Calculated properties

Q: What does Stillinger-Weber (force field) give for HgZn3S4 in Cm (at 2 GPa)?
A: The lowest zone-center optical phonon frequency (negative if imaginary) is 70.74 cm^-1.

Q: What does DFT (r2SCAN) give for CaHN in Pnma (same cell size and shape as SrHN)?
A: The lowest zone-center optical phonon frequency (negative if imaginary) is -57.90 cm^-1, the ε_∞ (isotropic average) is 4.189 and the mean long-wavelength refractive index is 2.047.

Task: estimate the Stillinger-Weber (force field) result for Hg3S2Te in Imm2.
Answer: lowest zone-center optical phonon frequency (negative if imaginary) 52.67 cm^-1

Q: What does vdW-DF-cx give for TaRhIrAl in Pmmm?
A: The lowest zone-center optical phonon frequency (negative if imaginary) is -31.06 cm^-1.

Q: What does DFT (r2SCAN) give for BaCdPH in P63mc (same cell size and shape as BaCaPH)?
A: The lowest zone-center optical phonon frequency (negative if imaginary) is 51.53 cm^-1.

Q: What does PBEsol+D4 give for Al2NP in P-4m2?
A: The lowest zone-center optical phonon frequency (negative if imaginary) is 105.9 cm^-1, the ε_∞ (isotropic average) is 7.556, the mean long-wavelength refractive index is 2.749 and the birefringence (n_e − n_o) is 0.110.

Task: estimate the PET-OMat-S (machine-learned potential) result for AgSc2AsSe2 in I-4m2.
Answer: lowest zone-center optical phonon frequency (negative if imaginary) 26.32 cm^-1

Q: What does PET-MAD-S 1.6 (machine-learned potential) give for Sc2N in P63mc?
A: The lowest zone-center optical phonon frequency (negative if imaginary) is 63.54 cm^-1.

Q: What does DFT (r2SCAN) give for ZnTl2SnAs4 in I-42m?
A: The lowest zone-center optical phonon frequency (negative if imaginary) is 41.11 cm^-1.

Task: estimate the DFT (r2SCAN) result for Fe5Ru in Cmmm.
Answer: lowest zone-center optical phonon frequency (negative if imaginary) 153.7 cm^-1

Task: estimate the vdW-DF2 result for Ti2NbTe2 in I4/mmm.
Answer: lowest zone-center optical phonon frequency (negative if imaginary) 47.51 cm^-1

Task: estimate the DFT (r2SCAN) result for ScHfZr3 in Cm (+2.4% (001) biaxial strain, out-of-plane dimension fixed).
Answer: lowest zone-center optical phonon frequency (negative if imaginary) 77.04 cm^-1

Q: What does DFT (r2SCAN) give for HfNF in R-3m?
A: The lowest zone-center optical phonon frequency (negative if imaginary) is 117.0 cm^-1.

Q: What does PET-OMAD-S (machine-learned potential) give for ordered In0.5Ga0.5Sb in P3m1?
A: The lowest zone-center optical phonon frequency (negative if imaginary) is 33.65 cm^-1, the lattice thermal conductivity (κ_xx + κ_yy + κ_zz)/3 at 300 K is 8.707 W m-1 K-1, the phonon thermal conductivity κ_ph in the plane normal to c at 300 K is 8.832 W m-1 K-1, the c-axis phonon thermal conductivity κ_ph at T = 300 K is 8.458 W m-1 K-1 and the Tr(κ_L)/3 at 300 K with zero isotopic mass variance is 8.777 W m-1 K-1.
Experimentally, In0.5Ga0.5Sb (alloy, F-43m) has a thermal conductivity of 0.053 W/(cm K) (polycrystal, 300 K).

Q: What does hybrid DFT (HSE06) give for hexagonal chromium disilicide ((0001) plane strained biaxially by -3%)?
A: The lowest zone-center optical phonon frequency (negative if imaginary) is 226.6 cm^-1.

Q: What does PET-OMAD-S (machine-learned potential) give for Ga6AlP3As4 in R3m?
A: The lowest zone-center optical phonon frequency (negative if imaginary) is 34.68 cm^-1, the lattice thermal conductivity (κ_xx + κ_yy + κ_zz)/3 at 300 K is 25.35 W m-1 K-1, the phonon thermal conductivity κ_ph in the plane normal to c at 300 K is 28.63 W m-1 K-1, the c-axis phonon thermal conductivity κ_ph at T = 300 K is 18.80 W m-1 K-1 and the Tr(κ_L)/3 at 300 K with zero isotopic mass variance is 25.86 W m-1 K-1.